At the DFT-HSE06 level, the (1 0 0) facet of AlAg in P4/nmm, #129 (slab thickness = 4.3 Å) (remark: doubtful) shows a density of states N(E) averaged over approximately E_F ± 0.2 eV of 0.338 states/eV per atom.

At the DD-RSH-CAM level, LiO₂ (lithium superoxide) in P2₁/c, #14 shows a theoretical largest eigenvalue gap in the neighborhood of the Fermi level of 3.762 eV and a theoretical E_LUMO − E_HOMO of 3.762 eV.

At the DFT-PBEsol level, CuZnAu₆ in P4/mmm, #123 shows a density of states N(E) averaged over approximately E_F ± 0.4 eV of 0.317 states/eV per atom and a mixing energy relative to Au₃Cu and Au₃Zn in the Pm3̄m structure of -2.009 meV atom⁻¹.

As measured, undoped SnO2 (rutile, P42/mnm) has a band gap of 3.7 eV. According to DD-RSH-CAM, Mo_Sn in pyrite-type tin dioxide (x_Mo = 12.5%) (remark: doubtful) has a theoretical largest eigenvalue gap in the neighborhood of the Fermi level of 1.796 eV and a theoretical E_LUMO − E_HOMO of 1.796 eV.

According to PET-OMat-S (machine-learned potential), RuZr₆Te₂ in P6̄2m, #189 has a Voigt–Reuss–Hill shear modulus of 37.71 GPa, a VRH Young's modulus of 100.9 GPa, a stiffness matrix element C11 of 147.9 GPa, a stiffness matrix element C12 of 71.74 GPa, a stiffness matrix element C13 of 90.98 GPa and a stiffness matrix element C33 of 127.8 GPa.

According to DFT-PBEsol, AlSc₂Ca₂Se₆ in C2/m, #12 has a v_L (polycrystal) of 4.712 km s⁻¹, a polycrystalline shear wave velocity of 2.800 km s⁻¹ and a Θ_D (elastic) of 322.9 K.

At the DFT-HSE06 level, PdZrHfMg in P4mm, #99 (remark: doubtful: it includes the strain energy of another functional's geometry) shows a formation energy per atom of -0.5 eV/atom.

At the DFT-r2SCAN level, the (1 1 0) facet of RhMo₂V₃ in P4/mmm, #123 (slab thickness = 6.4 Å) shows a theoretical band gap of 0.0 eV.